{"formula": "Ta2Nb2Mo3Pt", "sg": "Pmmm", "xc": "r²SCAN+D3(BJ)-ATM", "volume [Å³/atom]": 16.5}